We ran optB88-vdW on W₂Ta₂Si₇Ge (I4mm) and found that its calculated Eg is 0.00 eV.